Simulation summary

PBEsol gives Sn<sub>4</sub>C<sub>3</sub>Ge (space group P-4m2) a K<sub>0</sub> of 102 GPa.